First-principles data

Task: estimate the r2SCAN+SOC result for the point defect Sb_Sn in Sc3Pd2NiSn3 [P31m, #157] (1/9 substitution).
Answer: near-Fermi-level density of states (DOS, window half-width ≈ 0.4 eV) 0.369 states/eV per atom

Task: estimate the LDA result for the point defect P_Se (next to 2 Sc and 4 Y) in YScSe2 [P4/mmm, #123] (1/16 substitution).
Answer: near-Fermi-level density of states (DOS, window half-width ≈ 0.4 eV) 0.601 states/eV per atom